Calculated properties

MgPbS2 in P4/mmm by GGA-PBE → volume per atom 23.2 A^3/atom